Simulation summary

With HSE, we obtain for Cu4 S4 Ti1 [I-42m, No. 121] a V/N of 17.7 Å^3/atom. Calculations on Ag3CuSi2Te6 [P1] with r2SCAN's bands fitted to HSE06's (with spin-orbit coupling) yield an Eg used (HSE06+SOC) of 0.76 eV. Calculations on Cu1 O1 Tl1 [P21/c, No. 14] with r2SCAN+U yield a formation energy from the elements of -0.62 eV/atom. With r2SCAN+rVV10, we obtain for a (100)-oriented surface of rock-salt MgSe a surface energy of 0.53 J m-2. Calculations on a (010)-oriented surface of Li1 Mg5 N12 Sn5 V1 [Pc, No. 7] with r²SCAN yield a surface energy of 1.64 J m-2. Calculations on a (110)-oriented surface of As8 Cd1 In4 Sn2 Zn1 [P-4, No. 81] with r2SCAN+rVV10 yield a surface energy of 0.75 J m-2. Calculations on Al1 Cr2 O12 V3 [C2/m, No. 12] with r2SCAN+U yield a lowest zone-centre optical mode frequency of 99 cm-1. With r²SCAN, we obtain for B2 Be3 Co1 V3 [P-62m, No. 189] a r2SCAN square-wire resistivity ρ (w = 8 nm, T = 300 K) of 80.1 uOhm cm. Calculations on a (111)-oriented surface of C3 Hf8 N2 [C2/m, No. 12] with r²SCAN yield a workfunction of 3.43 eV. Calculations on Ga1 In7 P8 [F-43m, No. 216] with Boltzmann equation in r2SCAN+rVV10 yield a max/min LTC anisotropy at 300 K (DFT-r2SCAN + BTE) of 1.00, a lowest principal lattice thermal conductivity at 300 K from the phonon Boltzmann equation with r2SCAN force constants of 42.55 W/(m K), a r2SCAN Boltzmann-equation mean phonon linewidth relative to frequency at 300 K of 0.28 % and a mean κ_lat at T = 300 K obtained by solving the phonon Boltzmann equation with r2SCAN force constants of 42.55 W/(m K). Calculations on Sc2Al4WO12 [R-3] with r²SCAN yield a static εr of 20.4. Calculations on the (10-14) surface of LaYN2 [R-3m] with r²SCAN yield a surface energy of 0.79 J m-2. Calculations on a (100)-oriented surface of Be1 Pt5 Rh2 Si1 Ti1 [I4mm, No. 107] with r²SCAN yield a workfunction of 5.01 eV. Calculations on a (201)-oriented surface of Al1 Ge3 Sb1 [Pnma, No. 62] with r2SCAN+rVV10 yield a surface energy of 0.99 J m-2. With r2SCAN+rVV10, we obtain for a (113)-oriented surface of Cd1 Cs2 Sn1 [P42/m, No. 84] (remark: may be polar) a surface energy of 0.36 J m-2. With r²SCAN, we obtain for Br6 I8 Pt7 [Cmce, No. 64] a V/N of 34.4 Å^3/atom. Calculations on BaPbLa2Ga2O8 [P21] (temperature: 300) with Boltzmann equation in the hybrid HSE06 yield an orientationally averaged κph at T = 300 K from the BTE with HSE06 force constants of 1.30 W/(m K), a smallest eigenvalue of κ_lat (HSE06, phonon BTE, T = 300 K) of 1.26 W/(m K), a max/min LTC anisotropy at 300 K (DFT-HSE06 + BTE) of 1.06, a mean phonon Γ/ω (HSE06, 300 K) of 4.3 % and a relative coherence contribution to the lattice thermal conductivity at 300 K (BTE, HSE06) of 34.24 %. With r²SCAN, we obtain for Sr4GeSiB4O14 [P1] a modulus of rigidity (G) of 59 GPa and an elastic modulus (E) of 150 GPa. Calculations on a (10-11)-oriented surface of Ca2 In1 S3 [P-3m1, No. 164] with r2SCAN+rVV10 yield a surface energy of 0.40 J m-2. With GGA-PBEsol, we obtain for a (102)-oriented surface of O4 Ta1 Ti1 [I-4m2, No. 119] a surface energy of 0.99 J m-2. Calculations on VNiGa [F-43m] (element: Ni) with r2SCAN, harmonic yield a min ω_opt(Γ) (r2SCAN, < 0 if imaginary) of 244 cm-1, a r2SCAN maximum zone-center phonon frequency without the nonanalytic correction of 288 cm-1, a lowest cell-doubling phonon frequency (r2SCAN, negative if imaginary) of 134 cm-1, a wavenumber of the largest imaginary mode at the r²SCAN level (written as negative, 0 if absent) of 0 cm-1, a highest frequency in the r²SCAN phonon dispersion of 329 cm-1 and a mean vibrational frequency from the r²SCAN functional of 222 cm-1. With r²SCAN, we obtain for Bi3 La1 S9 Se3 Sn3 [R3c, No. 161] a formation energy from the elements of -0.68 eV/atom. Calculations on S4 Tm3 [C2/m, No. 12] with r2SCAN+rVV10, from the optical spectrum yield an intraband plasma frequency of 3.55 eV. With r²SCAN, we obtain for a (230)-oriented surface of Ga2 Hg1 P4 Si1 [Pmn21, No. 31] a surface energy of 0.65 J m-2. With HSE, we obtain for Ag4 Cd1 Si2 Te7 [C2, No. 5] a calculated VBM–CBM gap of 1.17 eV. Calculations on Hf1 N4 Zr2 [Imma, No. 74] with r²SCAN yield a net spin moment of 0.00 μ_B/atom. Calculations on O2 Si1 [C2/m, No. 12] with r2SCAN+rVV10 yield a D_calc of 2.42 g/cm^3 and a cohesive energy per atom of 6.52 eV/atom. In the lab, O2 Si1 (amorphous) shows a cohesive energy of 6.3967 eV per atom (298 K, enthalpy of atomisation from thermochemical data). In the lab, O2 Si1 (α-tridymite) shows a density of 2.27 g/cm³ (298 K). With r2SCAN, with independent particles, we obtain for YScSbSe [R3m] (gap: HSE06, wavelength: 193, period: 100, width: 30, height: 150) an optical constant n of the film at a wavelength of 193 nm of 1.80 and a film extinction coefficient at 193 nm of 2.03. Calculations on Mg8Ti3TaCO7N4 [P63mc] with r²SCAN yield a V/N of 9.5 Å^3/atom. Calculations on a (10-17)-oriented surface of Cd1 O6 Sn2 Sr1 [R3, No. 146] with r²SCAN yield a surface energy of 0.95 J m-2. With HSE, we obtain for Al3 In1 N4 [Pmn21, No. 31] a calculated VBM–CBM gap of 3.98 eV. Calculations on Fe4 Mn1 Y1 [F-43m, No. 216] with GGA-PBEsol yield an intrinsic (phonon-limited) resistivity along the easy transport direction at 300 K of 34.22 uOhm cm, an average phonon-limited current spin polarization of 4 %, an absolute value of the average spin polarisation of the phonon-limited current of 4 % and a phonon-limited current spin polarization P, maximized over direction of 4 %.